Simulation summary

formula  functional  wave-like tunneling fraction of κL at 300 K from the Boltzmann transport equation with HSE06 [%]  κL anisotropy (max/min) at 300 K from the HSE06 phonon BTE  smallest principal value of the HSE06 BTE lattice thermal conductivity tensor at 300 K [W m⁻¹ K⁻¹]  mode-averaged phonon linewidth normalized by frequency at 300 K with the HSE06 hybrid functional [%]  average lattice thermal conductivity at 300 K from the Boltzmann transport equation (HSE06) [W m⁻¹ K⁻¹]
ilmenite-type zinc metastannate  Boltzmann equation in the hybrid HSE06  5.55  1.44  5.05  2.4  6.52